First-principles data

Sc6GaAs2S3 [C2/m] | DFT-r2SCAN | G 58.5 GPa | Young's modulus E 144 GPa | Poisson coefficient 0.23 | ρ<sub>calc</sub> 4.21 g/cm³ | modulus of hydrostatic compression 90.8 GPa | universal anisotropy index A^U 0.53
monoclinic BiZnAu<sub>6</sub>Ba<sub>2</sub> [C2/m] | DFT-r2SCAN | atomic volume 26.3 Å3/atom
orthorhombic SnHfPt<sub>2</sub> [Cmcm] | DFT-r2SCAN | absorptive part ε<sub>2</sub> of the interband dielectric function averaged from 800 to 2500 nm 26
tetragonal ThSiSe [I4/mmm] | DFT-r2SCAN | elastic modulus c<sub>11</sub> 177 GPa | elastic modulus c<sub>12</sub> 50.9 GPa | elastic modulus c<sub>13</sub> 64.5 GPa | elastic modulus c<sub>33</sub> 146 GPa | elastic modulus c<sub>44</sub> 60.6 GPa | elastic modulus c<sub>66</sub> 71.3 GPa
hexagonal Ce<sub>3</sub>NaGeS<sub>7</sub> [P6<sub>3</sub>] | DFT-r2SCAN | spin splitting between the valence band edges 1.18 eV | spin splitting between the conduction band edges 0.39 eV
tetragonal HgNaCsSe [P4/nmm] | r2SCAN+rVV10 shifted to the HSE06 gap | calculated absorption onset energy minus bandgap 0.59 eV | direct absorption onset at α = 10 μm⁻¹ 1.84 eV | absorption coefficient at 589 nm from direct transitions 11 per μm | η<sub>max</sub> of an ideal 0.5 μm thick solar cell (direct transitions only) 7.0 %
Rb2BaUTe4 [P2/m] | r2SCAN+rVV10 shifted to the HSE06 gap | calculated absorption onset energy minus bandgap 0.70 eV | direct absorption onset at α = 10 μm⁻¹ 2.70 eV | absorption coefficient at 589 nm from direct transitions 0.92 per μm | η<sub>max</sub> of an ideal 0.5 μm thick solar cell (direct transitions only) 13.2 %
monoclinic C<sub>6</sub>H<sub>2</sub>N<sub>10</sub>O<sub>10</sub> [P2<sub>1</sub>/c] | r2SCAN+rVV10 | electron m* (∥ c) 6.1 m₀ | b-axis electron effective mass 16 m₀
AgHgPS3 [Cc] | DFT-r2SCAN | shortest P–S bond length 2.12 angstrom | shortest Hg–S bond length 2.47 angstrom | shortest Ag–S bond length 2.50 angstrom
monoclinic SrAt<sub>3</sub> [P2<sub>1</sub>/m] | r2SCAN+rVV10 | intensity reflection coefficient at 450 nm 34 % | intensity reflection coefficient at 550 nm 39 % | intensity reflection coefficient at 633 nm 39 % | intensity reflection coefficient at 650 nm 40 %
trigonal MnTlSbI<sub>6</sub> [P312] | r2SCAN+U+rVV10 | Mn-projected spin moment magnitude from a calculation with spin-orbit coupling 4.62 Bohr magnetons
CuMnGaSe3 [Cm] | DFT-r2SCAN | E<sub>f</sub> -0.68 eV/atom
monoclinic Bi<sub>6</sub>ZnO<sub>16</sub>S<sub>2</sub> [C2] | DFT-r2SCAN | electron effective mass perpendicular to the ab plane 0.45 m₀ | b-axis electron effective mass 0.47 m₀ | effective electron mass in the a direction 6.3 m₀
FePd6In [P4/mmm] | DFT-r2SCAN | interband contribution to ε<sub>2</sub> at 0.5 eV 52 | interband contribution to ε<sub>2</sub> at 0.75 eV 61 | interband contribution to ε<sub>2</sub> at 1 eV 44 | interband contribution to ε<sub>2</sub> at 1.25 eV 38 | interband contribution to ε<sub>2</sub> at 1.5 eV 36 | interband contribution to ε<sub>2</sub> at 2 eV 25
triclinic NiCr<sub>2</sub>V<sub>3</sub>P<sub>6</sub>O<sub>24</sub> [P1] | r2SCAN+U | spin splitting between the valence band edges 0.02 eV | spin splitting between the conduction band edges 0.30 eV
monoclinic Ag<sub>2</sub>SBr<sub>2</sub> [C2/m] | r2SCAN+rVV10 | minimum S–S interatomic distance 1.94 angstrom | shortest Ag–S bond length 2.57 angstrom | shortest Ag–Br bond length 2.75 angstrom